| formula | system | functional | remark | quadrupole coupling C_Q of ¹⁷O [MHz] | field-gradient asymmetry η |
|---|---|---|---|---|---|
| indium gallium oxide (amorphous, 2 In per 1 Ga) | O atom (bonded to 2 In and 1 Ga; 3.99 Å from the defect) (the lower in coupling of 2 such) at an O vacancy holding one H (charge -1; as H on metal; the missing O was bonded to 4 In; nearest metals In at 2.0 Å, In at 2.2 Å, In at 2.4 Å, In at 2.6 Å and Ga at 3.4 Å) | r²SCAN | such values missed their lab check; a learned potential made the glass; it may ionize in a larger cell; metals trap two of the electrons, and in HSE06 such forms are almost never as stable as charge +1; includes a lasting rearrangement of the glass | 5.33 | 0.63 |
| amorphous indium gallium zinc oxide with an atomic ratio of In:Ga:Zn = 2:1:2 | O atom (neighbours Zn at 1.98 Å (which has 4 O), Zn at 2.02 Å (5 O), In at 2.11 Å (6 O), In at 2.22 Å (6 O); 3.86 Å from the defect) at interstitial H (charge -1; as H on metal; nearest metals In at 1.8 Å, Zn at 1.9 Å, Ga at 2.7 Å, Zn at 2.8 Å and In at 3.6 Å) | LAK on r²SCAN geometries | such values missed their lab check; a learned potential made the glass; usually not the lowest form at this charge; includes a lasting rearrangement of the glass | 4.64 | 0.47 |